Simulation summary

At the r²SCAN+rVV10 level, the etch step (*O)2(*SiH)SiH + F2(g) → (*O)(*SiH)SiHF + *OF (F2 breaking the Si-O back bond; O inserted in two of its back bonds) on dimerized Si(100)-(2×1) with one terminal Si-H bond per dimer atom (periodic slab with a lateral area of 1.18 nm²) (remark: its k-points omit Γ, so the gap may be too wide) shows a theoretical E$_{g}$ of the thin slab before reaction, surface states included of 1.78 eV and a theoretical post-step slab gap (thin slab, incl. surface states, free of gaseous products) of 1.56 eV.
According to HSE06-D3(BJ)//r²SCAN+rVV10, the etch step (*N)2(*NH)Si(CH3) + HF(g) → (*N)2SiF(CH3)···*NH2 (HF adding across the Si-N back bond (to *NH)) on β-Si3N4(0001) with 6.0 NH2 and 6.0 NH per nm² (1.50 nm² cell) has a theoretical E$_{g}$ of the thin slab before reaction, surface states included of 4.18 eV, a slab valence band maximum (VBM) including surface states, relative to vacuum, before reaction of -4.92 eV, a lowest unoccupied level of the slab relative to the vacuum level before reaction of -0.74 eV, a theoretical gap between the highest occupied and lowest unoccupied levels of the thin slab at the TS, including surface states of 4.38 eV and a theoretical E$_{gap}$ (thin slab, incl. surface states, products adsorbed) of 4.28 eV.
At the HSE06-D3(BJ)//r²SCAN+rVV10 level, the etch step (*O)3Si(CH3) + HF(g) + H2O(g) → (*O)3SiF + CH4(g) + H2O(g) (HF replacing CH3, with H2O as the proton's relay) on a-SiO$_{2}$ with 4.1 Si-CH$_{3}$ groups/nm² (reaction site: Si, initial bonds to O: 1.61, 1.64 and 1.66 Å, to C: 1.84 Å, bond broken: 1.84 Å, cell area: 1.45 nm²) (remark: may include the release of crowding strain; one patch of a glass that a learned potential made; one site of one small amorphous model) shows a theoretical post-step slab gap (thin slab, incl. surface states, free of gaseous products) of 6.85 eV, a highest occupied orbital energy ε$_{HOMO}$ of the slab relative to E$_{vac}$ (post-step, any volatile product removed) of -8.07 eV and a bottom of the slab's unoccupied states relative to vacuum at the end of the step, with any evolved gas removed of -1.22 eV.
At the HSE06-D3(BJ)//r²SCAN+rVV10 level, the etch step (*Ge)(*GeH)2GeH + HBr(g) → (*Ge)(*GeH)GeHBr + *GeH2 (HBr breaking the Ge-Ge chain bond) on H-Ge(110) surface with each top Ge atom singly terminated (periodic slab with a lateral area of 1.36 nm²) (remark: its k-points omit Γ, so the gap may be too wide) shows a theoretical E$_{g}$ of the thin slab before reaction, surface states included of 2.47 eV, a slab valence band maximum (VBM) including surface states, relative to vacuum, before reaction of -5.14 eV, a lowest unoccupied level of the slab relative to the vacuum level before reaction of -2.67 eV, a theoretical gap between the highest occupied and lowest unoccupied levels of the thin slab at the TS, including surface states of 2.03 eV and a theoretical E$_{gap}$ (thin slab, incl. surface states, products adsorbed) of 2.37 eV.
At the HSE06-D3(BJ)//r²SCAN+rVV10 level, the etch step PF3(g) → F (on 2 Mg) + PF2 (on 2 Mg and 1 O) (PF3 breaking its P-F bond) on adsorbate-free MgO(100) (periodic slab with a lateral area of 1.41 nm²) (remark: the saddle covers only a later part of the step; the saddle may be that of another motion) shows a theoretical gap between the highest occupied and lowest unoccupied levels of the thin slab at the TS, including surface states of 4.81 eV.
According to HSE06-D3(BJ)//r²SCAN+rVV10, the etch step *Ga + *OH + HF(g) + HF(g) → *Ga-F + HF(g) + H2O(g) (HF turning OH into H2O, with a second HF as the proton's relay) on (10$\bar{1}$0)-oriented GaN with one Ga–OH bond per surface Ga and one N–H bond per surface N (periodic slab with a lateral area of 0.99 nm²) (remark: the saddle covers only a later part of the step) has a theoretical gap between the highest occupied and lowest unoccupied levels of the thin slab at the TS, including surface states of 3.84 eV.
At the r²SCAN+rVV10 level, the reaction O-H* + WF6 → O-WF5* + HF (first ligand exchange) on hydroxylated monoclinic ZrO2(-111), with 4.5 bridging OH per nm² (periodic cell with a 1.33 nm² cross section) (remark: other bonds change too) shows a theoretical gap between the highest occupied and lowest unoccupied levels of the thin slab at the transition state (surface states included) of 2.63 eV.
According to HSE06-D3(BJ)//r²SCAN+rVV10, a neutral C atom on Si's site in clean Si(001)-2×1, strained by −3.0% in its plane (2.22 nm² cell) (remark: its k-points omit Γ, so the gap may be too wide) has a theoretical gap of the thin slab with its surface states (with C in the third atomic layer (between the dimer rows)) of 1.06 eV, a highest occupied level of the slab (with C in the third atomic layer (between the dimer rows), relative to vacuum) of -5.49 eV, a lowest unoccupied level of the slab (with C in the third atomic layer (between the dimer rows), relative to vacuum) of -4.43 eV, a theoretical gap of the thin slab with its surface states (with C in the fourth atomic layer (between the dimer rows)) of 1.06 eV, a highest occupied level of the slab (with C in the fourth atomic layer (between the dimer rows), relative to vacuum) of -5.47 eV and a lowest unoccupied level of the slab (with C in the fourth atomic layer (between the dimer rows), relative to vacuum) of -4.41 eV.
According to HSE06-D3(BJ)//r²SCAN+rVV10, the reaction SiH2CH3* + H* → SiH2* + CH4(g) (elimination from an adsorbed fragment; the group's CH3 leaves with the other site's H) at two bonded surface atoms (Ge-SiH2CH3 and Ge-H) on Si(110) (rest of the surface covered with H) (periodic cell with a 1.25 nm² cross section) (remark: its k-points omit Γ, so the gap may be too wide; the path's product lies well above the lowest) has a theoretical E$_{LUMO}$ − E$_{HOMO}$ of the thin slab after the step (surface states counted, any volatile product removed) of 1.30 eV, a position of the slab's highest filled level on the vacuum scale following the reaction and release of any volatile product of -5.06 eV and a position of the reacted slab's lowest empty electronic state relative to E$_{vac}$ after release of any product gas of -3.76 eV.